First-principles data

r²SCAN+rVV10 gives PbTiO4 (P4/nbm, tetragonal) a density of 8.15 g/cm³, an energy above competing phases of 228 meV/atom and a cohesive energy of 5.21 eV/atom.
r²SCAN predicts that Zr2GeO6 (C2/c, monoclinic) has an energy of formation of -3.11 eV per atom.
r²SCAN gives Y4Rh6PtGe6 (Im-3m, cubic) a calculated band gap of 0.00 eV.
r²SCAN gives CaTa2Ni4 (I4/mmm, tetragonal) a density of 9.93 g/cm³, an energy above competing phases of 234 meV/atom, a cohesive energy of 5.27 eV/atom and a states at Fermi level of 0.74 per eV per atom.